According to LAK + Boltzmann transport, L12 Al3Li(111) under a thin melt-quenched SiO2 layer (layer of 38 atoms per nm², mean of 2 samples, 111 Å² surface cell) (remark: the same calculation in r2SCAN missed its lab check on pure metals; a learned potential made the layer) has a 1 - p (0 for a specular surface) of 0.907 and a (ρ − ρ_bulk)·d per surface of a thick film of 13.38 μΩ cm nm. At the LAK + Boltzmann transport level, Ti adatom on bcc W(100), one per surface cell (161 Å² surface cell) (remark: the same calculation in r2SCAN missed its lab check; the bare face reconstructs in this cell) shows a 1 - p (0 for a specular surface) of 0.599, a (ρ − ρ_bulk)·d per surface of a thick film of 13.73 μΩ cm nm, a σ_diff per defect of 38.0 Å² and a defect contribution to resistivity times film thickness, relative to the clean surface and normalized to 1 defect/nm² of 8.70 μΩ cm nm. According to r2SCAN + Boltzmann transport, hcp Ru(0001) roughened by 0.75 monolayer of its own atoms on random lattice sites (mean of 2 samples, 101 Å² surface cell) (remark: this method missed its lab check) has a 1 - p (0 for a specular surface) of 0.736 and a (ρ − ρ_bulk)·d per surface of a thick film of 5.27 μΩ cm nm. At the PBEsol + Boltzmann transport level, C54 TiSi2(001) under a thin melt-quenched Ta layer (layer of 26 atoms per nm², mean of 2 samples, 157 Å² surface cell, with a the shortest axis and c the longest) (remark: the same calculation in r2SCAN missed its lab check on pure metals; a learned potential made the layer; the bare face reconstructs in this cell; so thin a layer can crystallize, which makes the result depend on the cell) shows a 1 - p (0 for a specular surface) of 0.820, a one surface's contribution to (ρ − ρ0)d in a thick film, averaged over all current directions of 13.53 μΩ cm nm, a dρ/d(1/t) per surface in the thick-film limit, J ∥ [100] of 15.05 μΩ cm nm and a dρ/d(1/t) per surface in the thick-film limit, J ∥ [010] of 12.01 μΩ cm nm. At the r2SCAN + Boltzmann transport level, Pmmn Cu3Al(100) under a thin melt-quenched SiO2 layer (layer of 39 atoms per nm², mean of 2 samples, 92 Å² surface cell, with the a axis shorter than b) (remark: this method missed its lab check on pure metals; a learned potential made the layer) shows a 1 - p (0 for a specular surface) of 0.521, a one surface's contribution to (ρ − ρ0)d in a thick film, averaged over all current directions of 8.71 μΩ cm nm, a dρ/d(1/t) per surface in the thick-film limit, J ∥ [001] of 8.17 μΩ cm nm and a dρ/d(1/t) per surface in the thick-film limit, J ∥ [010] of 9.25 μΩ cm nm. At the r2SCAN + Boltzmann transport level, F adatom on CsCl-type RhAl(110), one per surface cell (100 Å² surface cell) (remark: this method missed its lab check on pure metals; a wider cell would probably scatter more) shows a 1 - p (0 for a specular surface) of 0.213, a one surface's contribution to (ρ − ρ0)d in a thick film, averaged over all current directions of 6.02 μΩ cm nm, a dρ/d(1/t) per surface in the thick-film limit, J ∥ [001] of 5.64 μΩ cm nm, a dρ/d(1/t) per surface in the thick-film limit, J ∥ [1-10] of 6.48 μΩ cm nm, a σ_diff per defect of 11.1 Å² and a defect contribution to resistivity times film thickness, relative to the clean surface and normalized to 1 defect/nm² of 3.14 μΩ cm nm. At the r2SCAN + Boltzmann transport level, Si-terminated fluorite NiSi2(111) with one adsorbed Ta atom per cell (cut with its top layer 0.78 Å above the next (Ni) layer, 151 Å² surface cell) (remark: this method missed its lab check on pure metals) shows a 1 - p (0 for a specular surface) of 0.638, a (ρ − ρ_bulk)·d per surface of a thick film of 19.36 μΩ cm nm, a σ_diff per defect of 21.6 Å² and a defect contribution to resistivity times film thickness, relative to the clean surface and normalized to 1 defect/nm² of 6.54 μΩ cm nm. According to PBEsol + Boltzmann transport, TaN-capped fcc Ir(100) with a thin, melt-quenched cap (layer of 44 atoms per nm², mean of 2 samples, 118 Å² surface cell) (remark: the same calculation in r2SCAN missed its lab check; a learned potential made the layer) has a 1 - p (0 for a specular surface) of 0.750 and a (ρ − ρ_bulk)·d per surface of a thick film of 5.50 μΩ cm nm. According to r2SCAN + Boltzmann transport, Al-terminated θ-CuAl2(100) with 15.6 O atoms per nm², deposited at random and annealed (mean of 2 samples, cut with its top layer 1.09 Å above the next (Al) layer, 115 Å² surface cell) (remark: this method missed its lab check on pure metals; the bare face reconstructs in this cell) has a 1 - p (0 for a specular surface) of 0.714, a one surface's contribution to (ρ − ρ0)d in a thick film, averaged over all current directions of 10.41 μΩ cm nm, a dρ/d(1/t) per surface in the thick-film limit, J ∥ [001] of 9.55 μΩ cm nm and a dρ/d(1/t) per surface in the thick-film limit, J ∥ [010] of 11.28 μΩ cm nm. According to r2SCAN + Boltzmann transport, D019 Al3Y(0001) under a thin melt-quenched SiO2 layer (layer of 39 atoms per nm², mean of 2 samples, 137 Å² surface cell) (remark: this method missed its lab check on pure metals; a learned potential made the layer) has a 1 - p (0 for a specular surface) of 0.743 and a (ρ − ρ_bulk)·d per surface of a thick film of 44.55 μΩ cm nm. At the r2SCAN + Boltzmann transport level, Si-terminated fluorite CoSi2(111) with an ordered adlayer of one O atom per primitive surface cell (cut with its top layer 0.77 Å above the next (Co) layer, primitive surface cell) (remark: this method missed its lab check on pure metals; the layer's order was imposed; the layer has no moiré or disorder to scatter from) shows a 1 - p (0 for a specular surface) of 0.308 and a (ρ − ρ_bulk)·d per surface of a thick film of 5.82 μΩ cm nm. According to LAK + Boltzmann transport, hcp Ru(10-10) under a thin melt-quenched SiC layer (layer of 43 atoms per nm², mean of 2 samples, cut with its top layer 0.78 Å above the next, 92 Å² surface cell) (remark: the same calculation in r2SCAN missed its lab check; a learned potential made the layer) has a 1 - p (0 for a specular surface) of 0.725, a one surface's contribution to (ρ − ρ0)d in a thick film, averaged over all current directions of 4.90 μΩ cm nm, a dρ/d(1/t) per surface in the thick-film limit, J ∥ [1-210] of 6.47 μΩ cm nm and a dρ/d(1/t) per surface in the thick-film limit, J ∥ [0001] of 3.33 μΩ cm nm. At the LAK + Boltzmann transport level, D513 Ni2Al3(11-20) with a flat, clean surface (primitive surface cell) (remark: the same calculation in r2SCAN missed its lab check on pure metals) shows a 1 - p (0 for a specular surface) of 0.070, a one surface's contribution to (ρ − ρ0)d in a thick film, averaged over all current directions of 2.22 μΩ cm nm, a dρ/d(1/t) per surface in the thick-film limit, J ∥ [0001] of 2.08 μΩ cm nm, a dρ/d(1/t) per surface in the thick-film limit, J ∥ [1-100] of 2.38 μΩ cm nm, a 1 - p, unrelaxed (0 for a specular surface) of 0.078 and a Δρ·d per surface, thick-film limit, p = 0 of 31.60 μΩ cm nm. According to PBEsol + Boltzmann transport, bcc Mo(110) under a thin melt-quenched Ru layer (layer of 28 atoms per nm², mean of 2 samples, 112 Å² surface cell) (remark: the same calculation in r2SCAN missed its lab check; a learned potential made the layer; so thin a layer can crystallize, which makes the result depend on the cell; the samples are probably one ordered structure) has a 1 - p (0 for a specular surface) of 0.437, a one surface's contribution to (ρ − ρ0)d in a thick film, averaged over all current directions of 4.48 μΩ cm nm, a dρ/d(1/t) per surface in the thick-film limit, J ∥ [001] of 5.56 μΩ cm nm and a dρ/d(1/t) per surface in the thick-film limit, J ∥ [1-10] of 3.38 μΩ cm nm. According to LAK + Boltzmann transport, Al₂O₃-capped fcc Cu(100) with a thin, melt-quenched cap (layer of 49 atoms per nm², mean of 2 samples, 102 Å² surface cell) (remark: the same calculation in r2SCAN missed its lab check; a learned potential made the layer) has a 1 - p (0 for a specular surface) of 0.512 and a (ρ − ρ_bulk)·d per surface of a thick film of 5.83 μΩ cm nm. According to PBEsol + spin-orbit coupling + Boltzmann transport, P-3m1 Pt2Al3(01-12) roughened by a half-monolayer strip of its own atoms between two straight steps (steps about 17.9 Å apart, 151 Å² surface cell) (remark: the same calculation in r2SCAN missed its lab check on pure metals) has a 1 - p (0 for a specular surface) of 0.581, a one surface's contribution to (ρ − ρ0)d in a thick film, averaged over all current directions of 17.35 μΩ cm nm, a surface-scattering resistivity × thickness per surface of a thick film, for transport along the steps in the [2-1-10] direction of 2.72 μΩ cm nm and a Δρ·d per surface (thick-film limit, current along [01-1-1], across the steps) of 31.48 μΩ cm nm. At the r2SCAN + Boltzmann transport level, CsCl-type RuAl(210), Al termination, smooth bare surface (primitive surface cell) (remark: this method missed its lab check on pure metals) shows a 1 - p (0 for a specular surface) of 0.568, a one surface's contribution to (ρ − ρ0)d in a thick film, averaged over all current directions of 5.74 μΩ cm nm, a dρ/d(1/t) per surface in the thick-film limit, J ∥ [001] of 1.05 μΩ cm nm, a dρ/d(1/t) per surface in the thick-film limit, J ∥ [1-20] of 10.42 μΩ cm nm, a 1 - p, unrelaxed (0 for a specular surface) of 0.589 and a Δρ·d per surface, thick-film limit, p = 0 of 10.10 μΩ cm nm. According to r2SCAN + Boltzmann transport, bcc Mo(100) under a thin melt-quenched SiO2 layer deposited with about 4 extra O atoms per nm² (layer of 43 atoms per nm², mean of 2 samples, 159 Å² surface cell) (remark: this method missed its lab check; a learned potential made the layer; the bare face reconstructs in this cell) has a 1 - p (0 for a specular surface) of 0.786 and a (ρ − ρ_bulk)·d per surface of a thick film of 10.05 μΩ cm nm. According to PBEsol + Boltzmann transport, Si₃N₄-capped fcc Rh(111) with a thin, melt-quenched cap (layer of 48 atoms per nm², mean of 2 samples, 100 Å² surface cell) (remark: the same calculation in r2SCAN missed its lab check; a learned potential made the layer) has a 1 - p (0 for a specular surface) of 0.864 and a (ρ − ρ_bulk)·d per surface of a thick film of 4.51 μΩ cm nm. According to LAK + Boltzmann transport, Al-terminated D513 Pd2Al3(0001) with a flat, clean surface (cut with its top layer 1.02 Å above the next (Pd) layer, primitive surface cell) (remark: the same calculation in r2SCAN missed its lab check on pure metals) has a 1 - p (0 for a specular surface) of 0.091, a (ρ − ρ_bulk)·d per surface of a thick film of 1.94 μΩ cm nm, a 1 - p, unrelaxed (0 for a specular surface) of 0.095 and a Δρ·d per surface, thick-film limit, p = 0 of 21.38 μΩ cm nm. At the PBEsol + Boltzmann transport level, Si-term. C40-NbSi₂(10-11), clean flat surface (cut with its top layer 0.67 Å above the next (Si) layer, primitive surface cell) (remark: the same calculation in r2SCAN missed its lab check on pure metals) shows a 1 - p (0 for a specular surface) of 0.507, a one surface's contribution to (ρ − ρ0)d in a thick film, averaged over all current directions of 20.26 μΩ cm nm, a dρ/d(1/t) per surface in the thick-film limit, J ∥ [1-210] of 16.02 μΩ cm nm, a dρ/d(1/t) per surface in the thick-film limit, J ∥ [10-1-2] of 24.52 μΩ cm nm, a 1 - p, unrelaxed (0 for a specular surface) of 0.471 and a Δρ·d per surface, thick-film limit, p = 0 of 39.99 μΩ cm nm. According to PBEsol + spin-orbit coupling + Boltzmann transport, fcc Ir(100) with surface roughness modeled by 0.5 monolayer of extra Ir atoms at randomly chosen lattice positions (mean of 2 samples, 118 Å² surface cell) (remark: the same calculation in r2SCAN missed its lab check) has a 1 - p (0 for a specular surface) of 0.834 and a (ρ − ρ_bulk)·d per surface of a thick film of 6.41 μΩ cm nm. According to PBEsol + Boltzmann transport, fcc Cu(111) with 7.9 nm⁻² of F, randomly deposited and then annealed (mean of 2 samples, 89 Å² surface cell) (remark: the same calculation in r2SCAN missed its lab check) has a 1 - p (0 for a specular surface) of 0.567 and a (ρ − ρ_bulk)·d per surface of a thick film of 6.55 μΩ cm nm. At the PBEsol + Boltzmann transport level, C54 TiSi2(001) with one adsorbed Ta atom per cell (157 Å² surface cell, with a the shortest axis and c the longest) (remark: the same calculation in r2SCAN missed its lab check on pure metals; the bare face reconstructs in this cell; includes a change of the whole surface's reconstruction) shows a 1 - p (0 for a specular surface) of 0.771, a one surface's contribution to (ρ − ρ0)d in a thick film, averaged over all current directions of 12.72 μΩ cm nm, a dρ/d(1/t) per surface in the thick-film limit, J ∥ [100] of 14.12 μΩ cm nm, a dρ/d(1/t) per surface in the thick-film limit, J ∥ [010] of 11.32 μΩ cm nm, a σ_diff per defect of 82.6 Å² and a defect contribution to resistivity times film thickness, relative to the clean surface and normalized to 1 defect/nm² of 13.62 μΩ cm nm. According to PBEsol + Boltzmann transport, fcc Rh(111) under a thin melt-quenched SiO2 layer (layer of 39 atoms per nm², mean of 2 samples, 100 Å² surface cell) (remark: the same calculation in r2SCAN missed its lab check; a learned potential made the layer) has a 1 - p (0 for a specular surface) of 0.883 and a (ρ − ρ_bulk)·d per surface of a thick film of 4.61 μΩ cm nm. At the PBEsol + Boltzmann transport level, MnP-type NiSi(010) + 4.4 Cl/nm² (random deposition, annealed) (mean of 2 samples, 114 Å² surface cell) (remark: the same calculation in r2SCAN missed its lab check on pure metals) shows a 1 - p (0 for a specular surface) of 0.724, a one surface's contribution to (ρ − ρ0)d in a thick film, averaged over all current directions of 15.74 μΩ cm nm, a dρ/d(1/t) per surface in the thick-film limit, J ∥ [100] of 12.08 μΩ cm nm and a dρ/d(1/t) per surface in the thick-film limit, J ∥ [001] of 19.40 μΩ cm nm. At the LAK + Boltzmann transport level, melt-quenched TaN thin film on CsCl-type IrAl(110) (layer of 43 atoms per nm², mean of 2 samples, 101 Å² surface cell) (remark: the same calculation in r2SCAN missed its lab check on pure metals; a learned potential made the layer; a wider cell would probably scatter more) shows a 1 - p (0 for a specular surface) of 0.370, a one surface's contribution to (ρ − ρ0)d in a thick film, averaged over all current directions of 18.05 μΩ cm nm, a dρ/d(1/t) per surface in the thick-film limit, J ∥ [001] of 7.90 μΩ cm nm and a dρ/d(1/t) per surface in the thick-film limit, J ∥ [1-10] of 28.50 μΩ cm nm. At the r2SCAN + Boltzmann transport level, Si-terminated C11b-WSi₂(001) surface, atomically flat and clean (cut with its top layer 1.32 Å above the next (Si) layer, primitive surface cell) (remark: this method missed its lab check on pure metals) shows a 1 - p (0 for a specular surface) of 0.005, a (ρ − ρ_bulk)·d per surface of a thick film of 0.29 μΩ cm nm, a 1 - p, unrelaxed (0 for a specular surface) of 0.005 and a Δρ·d per surface, thick-film limit, p = 0 of 55.82 μΩ cm nm. At the PBEsol + Boltzmann transport level, L12 Al3Zr(111) roughened by a half-monolayer strip of its own atoms between two straight steps (steps about 15.0 Å apart, 174 Å² surface cell) (remark: the same calculation in r2SCAN missed its lab check on pure metals) shows a 1 - p (0 for a specular surface) of 0.642, a one surface's contribution to (ρ − ρ0)d in a thick film, averaged over all current directions of 11.06 μΩ cm nm, a surface-scattering resistivity × thickness per surface of a thick film, for transport along the steps in the [10-1] direction of 9.45 μΩ cm nm and a Δρ·d per surface (thick-film limit, current along [1-21], across the steps) of 12.70 μΩ cm nm. At the PBEsol + Boltzmann transport level, MnP-type PtSi(010) under a thin melt-quenched Al2O3 layer (layer of 49 atoms per nm², mean of 2 samples, 134 Å² surface cell) (remark: the same calculation in r2SCAN missed its lab check on pure metals; a learned potential made the layer) shows a 1 - p (0 for a specular surface) of 0.820, a one surface's contribution to (ρ − ρ0)d in a thick film, averaged over all current directions of 24.55 μΩ cm nm, a dρ/d(1/t) per surface in the thick-film limit, J ∥ [100] of 23.65 μΩ cm nm and a dρ/d(1/t) per surface in the thick-film limit, J ∥ [001] of 25.45 μΩ cm nm. According to LAK + Boltzmann transport, melt-quenched SiC thin film on CsCl-type NiAl(110) (layer of 43 atoms per nm², mean of 2 samples, 93 Å² surface cell) (remark: the same calculation in r2SCAN missed its lab check on pure metals; a learned potential made the layer) has a 1 - p (0 for a specular surface) of 0.959, a one surface's contribution to (ρ − ρ0)d in a thick film, averaged over all current directions of 13.34 μΩ cm nm, a dρ/d(1/t) per surface in the thick-film limit, J ∥ [001] of 8.73 μΩ cm nm and a dρ/d(1/t) per surface in the thick-film limit, J ∥ [1-10] of 17.97 μΩ cm nm. According to r2SCAN + Boltzmann transport, Al-terminated L12 Al3Sc(100) with a flat, clean surface (134 Å² surface cell) (remark: this method missed its lab check on pure metals) has a 1 - p (0 for a specular surface) of 0.018, a (ρ − ρ_bulk)·d per surface of a thick film of 0.49 μΩ cm nm, a 1 - p, unrelaxed (0 for a specular surface) of 0.022 and a Δρ·d per surface, thick-film limit, p = 0 of 26.80 μΩ cm nm.